Calculated properties

HSE06-D3//r2SCAN+rVV10 run on InMe3 adsorbed on amorphous Ta2O5 with 4.7 OH per nm², molecularly adsorbed at 0.79 per nm² (remark: not checked against measurements; partly dissociated, with a bond stretched by over 18%; distant slab atoms move, so it may depend on the cell's size; one small patch, and a learned potential made the glass; the surface is metastable, as it has a lower form) finished: adsorption energy (negative if bound) = -1.34 eV